Simulation summary

| formula | space group | case | theory | remark | total magnetization of the cell [μ_B] | maximum spin magnetic moment on a single atom [μ_B] |
|---|---|---|---|---|---|---|
| W2MoS4Se2 | - | selenium-site phosphorus (next to 2 Mo and 1 W) in a sheet, 1/6 substitution | DFT (PBE) | doubtful: the moment doesn't fit the electron count, so bands are partly filled on this k-mesh | 0.532 | 0.101 |
| magnesium zinc oxide (Mg3Zn2O5) | R-3m, No. 166 | magnesium-site copper (site 1 of 2), 1/12 substitution | DFT (PBE) | - | 1.001 | 0.568 |
| calcium nitride bromide | R-3m, No. 166 | neutral interstitial bromine, biaxially strained by +2.25% in the (0001) plane (ordered-cell indices), supercell of 28 atoms | DFT (PBEsol) | - | 1 | 0.598 |
| Ba3SnTi2O9 | Cmm2 | neutral Ba vacancy (site 2 of 2), 30-atom cell | DFT (PBEsol) | doubtful | 0.315 | 0.045 |
| Si2GeN4 | P2_1/m, No. 11 | nitrogen-site carbon (site 2 of 4), 1/16 substitution | RPBE | - | 1 | 0.725 |
| CdI2-type hafnium(IV) selenide | - | hafnium-site niobium, 1/9 substitution | DFT-LDA | doubtful | 0.092 | 0.039 |
| Mg6S2Se3Te | P3m1, No. 156 | sulfur-site antimony (site 1 of 2), 1/6 substitution | DFT (r2SCAN) | - | 0.903 | 0.209 |
| antimony sulphoiodide | Pnma, No. 62 | sulfur-site arsenic, 1/8 substitution | PBE+D3(BJ) | - | 0.997 | 0.161 |
| double perovskite barium magnesium tungstate | - | neutral vacant barium site, 30-atom simulation cell | DFT (r2SCAN) | doubtful | 1.998 | 0.182 |
| hafnium titanate | I-4m2, No. 119 | neutral vacant titanium site, 30-atom simulation cell | DFT (PBE) | - | 4 | 0.366 |
| manganese aluminum arsenide (Mn2AlAs) | P2_1, No. 4 | aluminum-site silicon, 25% Si doping | DFT (PBEsol) | - | 14.68 | 2.365 |
| In8O11N | P1 | far pair | r2SCAN+rVV10 | - | 2 | 0.668 |
| ScInO3 | R3c | Ti substituting for In, 1 in 8 | DFT (PBEsol) | doubtful | 0.482 | 0.335 |
| vanadium trifluoride | R-3c, No. 167 | vanadium-site hafnium, 12.5% Hf doping | BLYP | - | 15 | 2.052 |
| WMoSe2Te2 | P-6m2 | Bi substituting for Te, under +1.2% of biaxial strain in the (0001) plane, 12.5% Bi | r2SCANh | doubtful: the k-mesh, or the interpolation on it, may be too coarse | 0.000 | 0.000 |
| 6H-SiC | P63mc | N substituting for C (site 2 of 3), 1 in 24 | rSCAN | doubtful | 0.161 | 0.009 |